Computed values

Formula & Symmetry & Functional & Result \\
\hline
MnNi₆Zn₅ & Cmmm & r2SCAN & average QTAIM atomic volume of Mn 10.6 Å³; average QTAIM atomic volume of Ni 12.2 Å³; average QTAIM atomic volume of Zn 11.2 Å³ \\
Mg5Ni3 & C2/c & r2SCAN & Re ε_r at 633 nm wavelength -6.9; ε_2 at 633 nm 16 \\